DFT results

When nitrogen incorporated in place of oxygen in an amorphous oxide of In, Ga and Zn in the atomic ratio 1:4:1 (site: O, original coordination: 2 Ga (1.82, 1.83 Å) + 1 Zn (2.02 Å), Fermi level: CBM, reference states: ½N₂ and ½O₂) is calculated with DD-PBE0 (remark: a learned potential made the glass; not checked against measurements, and a related check on crystals missed; a single hole may be bound too weakly; one site in one model), the formation energy (charge 0) is 4.34 eV. We ran r2SCAN+rVV10//rev-vdW-DF2 on the reaction H2O* + F* → HF* + OH* on Ir(211) (remark: the same calculation in rev-vdW-DF2 missed its lab check; the saddle is mainly another motion than the bond's breaking) and found that its activation barrier from the separately adsorbed reactants is 0.33 eV. When germanium incorporated substitutionally at one lattice site 3.4 Å into ferromagnetic nickel from its (100) surface is calculated with rev-vdW-DF2, the height of Ge above the clean surface's top atoms is -3.43 Å, the displacement of Ge from the lattice site is 0.02 Å, the distance from Ge to the nearest Ni is 2.48 Å, the Bader charge of Ge is 0.26 e, the change in the slab's magnetic moment is -2.6 μB and the largest displacement of a host atom is 0.05 Å. When (cyclopentadienyl)tris(dimethylamido)hafnium adsorbed on a full inhibitor layer of 1-octanethiol (bound by OctSH → C8H17S* + ½ H2; 6.1 per nm²) on clean Cu(111) surface (1.48 nm² supercell, gas pressure 10 Pa) is calculated with transition-state theory on optB88-vdW//r2SCAN+rVV10 (remark: not checked against measurements; with estimated vibrations), the log10 of the equilibrium fractional coverage by the intact molecule, ignoring reactions (250 °C) is -9.2.